Calculated properties

formula & system & theory & remark & quadrupole coupling C_Q of ¹⁷O [MHz] & field-gradient asymmetry η \\
\hline
amorphous InGaZnO4 of low density (5.24 g/cm³) & O atom (bonded to 1 In and 3 Zn; 3.56 Å from the defect) at an O vacancy (charge +2; the missing O was bonded to 1 In, 1 Ga and 1 Zn; nearest metals In at 2.3 Å, Zn at 2.4 Å, Ga at 2.8 Å, In at 3.1 Å and Ga at 3.4 Å) & r²SCAN & such values missed their lab check; a learned potential made the glass & 3.44 & 0.29 \\